{"formula": "LiScO2", "sg": "I41/amd", "xc": "DFT (r2SCAN)", "high-frequency dielectric constant ε∞ (r2SCAN)": 3.94}